crystal  space group  theory  shear modulus [GPa]  Young's modulus [GPa]
Zr$_5$Sb$_3$N  P6$_3$/mcm  DFT (r2SCAN)  66  169